We ran PBE+U on LiMnPO4 (space group P-421m) (remark: not the ground state) and found that its magnetic moment is 0.71 μB/atom.